Ba3Sn(PF6)8 (Cm); HSE06+D3; formation energy: -2.97 eV atom⁻¹
RhPt6Ge (Amm2); DFT (r2SCAN); formation energy: -0.16 eV atom⁻¹
NbMo4As4 (I4/m); r²SCAN+rVV10; formation energy: -0.42 eV atom⁻¹
KBa12Ir4 (Im-3); r²SCAN+rVV10; formation energy: -0.07 eV atom⁻¹